CoNi2 [P-3m1], (0001) slab, t_film = 12.0 Å | PET-OMat-S (machine-learned potential) | surface energy 1.89 J/m2
LiAg3 [P63/mmc], (0001) slab, t_film = 11.7 Å | DFT-PBEsol | mean distance to the nearest neighbour 2.791 Å | distance between the film's outermost nuclei 9.516 Å | shortest distance between two atoms 2.777 Å
ZrSn3S8 [P2/m], sheet, 1 layer | r2SCAN+D3(BJ) | ionization energy 6.95 eV
ordered PtGe0.5Si0.5 [Pmn21], (1 0 0) slab, t_film = 3.7 Å | DFT (LDA) (remark: doubtful: it includes the strain energy of another functional's geometry) | surface energy 1.29 J/m2
Co, (001) film, about 9 Å thick, with Ru for the outermost Co | DFT-PBEsol | mean distance to the nearest neighbour 2.448 Å | height between the outermost atoms 7.124 Å | distance from a replaced site to the nearest atom of the rest of the film 2.536 Å
beta-BaZn2As2 [I4/mmm], (1 0 1) slab, t_film = 11.7 Å | DFT-PBEsol | electron affinity 4.11 eV
CoCuAl [F-43m], Pb at the Al position, site fraction 1/8 | DFT-PBE | density of states within about 0.4 eV of the Fermi level 1.119 states/eV per atom | spin polarisation near the Fermi level -47.09 % | largest spin moment on one atom 0.816 μB
Al2GeSiO7 [Cm], (010) surface, 3.9 Å film | DFT (LDA) (remark: doubtful: it includes the strain energy of another functional's geometry) | surface energy 2.45 J/m2